BaLaNO (Pca2₁, no. 29) | PBEsol | calculated E_gap: 0.99 eV
LaTaGe(100) surface (P4/nmm, no. 129), 6.1 Å film | HSE06 | calculated E_gap: 0.00 eV
ScGe(001) surface (I4₁/amd, no. 141), 10.0 Å film | r²SCAN+SOC | calculated E_gap: 0.00 eV
SrAs (P6̄m2, no. 187) | HSE06 | calculated E_gap: 0.52 eV
Cs₃ReO₄(100) surface (I4̄2m, no. 121), 13.4 Å film | HSE06 | calculated E_gap: 2.11 eV
Y₄BSe₃ (Cmmm, no. 65) | r²SCAN+SOC | calculated E_gap: 0.00 eV
ZrPdSb (Pnma), (001) surface, 4.0 Å film | r²SCAN+SOC | calculated E_gap: 0.00 eV
La₃Cu₂Sn₂(100) surface (Immm, no. 71), 10.9 Å film | BEEF-vdW | calculated E_gap: 0.00 eV
Ca₂RuSi₂(010) surface (C2/m, no. 12), 6.4 Å film | r²SCAN+rVV10 | calculated E_gap: 0.00 eV
NbFe₂Te₃ (P2₁/m, no. 11) | HSEsol | calculated E_gap: 0.00 eV
VMoF6 (P4/mmm) | MS1 | calculated E_gap: 0.00 eV
Ir₂Pt (P3̄m1, no. 164) | HISS | calculated E_gap: 0.00 eV